Crystal & Symmetry & Case & Theory & Remark & Isotropic hyperfine coupling constant of ¹⁷⁷Hf [MHz] & Axial part (A∥ − A_iso)/2 of the ¹⁷⁷Hf hyperfine tensor [MHz] \\
\hline
o-HfO2 & #29 & Mg–N complex (Mg_{Hf}–N_{O}), charge +2, spin 1/2, on the O site with 3 Hf at a mean 2.10 Å, about C1 symmetry, nucleus: Hf with 6 O at 2.05 to 2.22 Å and 1 N at 2.31 Å, 2.31 Å from the atom with the most spin & PBEsol on HSE06 geometries & the electron may be partly the host's own; the isotropic part lacks core polarization & -5.88 & 1.23 \\